DFT results

Hf at the Σ9 symmetric tilt boundary with GB plane (114) and tilt axis [1-10] in bcc Mo, 1 solute atom per 0.84 nm² | r²SCAN (remark: only its sign was checked against measurements) | Δ(2γ_int) per solute atom in the Rice-Wang model, solute at its most stable site on either fracture surface (negative = embrittling) 0.47 eV | change in work of separation per unit area (solute at its most stable site on either fracture surface) 0.09 J m-2
P at the Σ13 (431)[-111] symmetric tilt grain boundary in fcc Cu, one solute atom per 0.98 nm² | RPBE (remark: only its sign in r2SCAN was checked against measurements) | Δ(2γ_int) per solute atom in the Rice-Wang model, solute at its most stable site on either fracture surface (negative = embrittling) -0.54 eV
Hf in hcp Ru at the symmetric tilt grain boundary with boundary plane (11-21) and rotation axis [1-100], 1 solute atom per 0.84 nm² | r²SCAN (remark: only its sign was checked against measurements; the host has moments that may be an artifact) | Δ(2γ_int) per solute atom in the Rice-Wang model, solute at its most stable site on either fracture surface (negative = embrittling) -0.92 eV | change in work of separation per unit area (solute at its most stable site on either fracture surface) -0.18 J m-2
Si at the Σ9 symmetric tilt boundary with GB plane (221) and tilt axis [1-10] in bcc W, 1 solute atom per 0.90 nm² | RPBE (remark: only its sign in r2SCAN was checked against measurements) | Rice-Wang ΔW_sep per solute, no solute migration to a better surface site after cleavage (< 0 embrittling) 0.38 eV
Pd_Al at the (112)[1-10] symmetric tilt grain boundary in θ-CuAl2, 1 solute atom per 0.83 nm² | PBEsol (remark: not checked against measurements; the fracture surfaces are metastable) | Δ(2γ_int) per solute atom in the Rice-Wang model, solute at its most stable site on either fracture surface (negative = embrittling) 0.03 eV